Simulation summary

Q: What does harmonic transition-state theory on r2SCAN+rVV10//rev-vdW-DF2 give for the reaction Ta(CH3)3Cl2* + Si* → Ta(CH3)3Cl* + SiCl* on Si-terminated TaSi2(10-12) precovered with 11.8 Si per nm² (1.53 nm² cell) (remark: the same calculation in rev-vdW-DF2 missed its lab check on clean surfaces' barriers; the surface itself rearranges; the saddle has no imaginary mode on a rigid slab; the barrier may be too low, as DFT didn't follow the whole path; DFT didn't follow the whole path; may be too fast, as any rise to the separated fragments isn't counted)?
A: The log10 of the forward rate constant in s⁻¹ at 200 °C, per site at unit coverages is -0.2, the log10 of the forward rate constant in s⁻¹ at 300 °C, per site at unit coverages is 1.9 and the log10 of the forward rate constant in s⁻¹ at 400 °C, per site at unit coverages is 3.4.